Computed values

At the DFT-HSE06 level, a substitutional Co impurity at the Ga site in GaN (charge -1, spin 3/2, about C3v symmetry, nucleus: Ga with 4 N at 1.92 to 1.96 Å, 3.16 Å from the atom with the most spin, mean of 3 alike) shows a quadrupole coupling eQVzz/h of ⁶⁹Ga of -10.9 MHz, a field-gradient asymmetry η of 0.14, a net spin on the atom (in its Voronoi cell) of 0.003 electrons, a net p spin on the atom (in its PAW sphere) of 0.001 electrons and a net d spin on the atom (in its PAW sphere) of 0.002 electrons.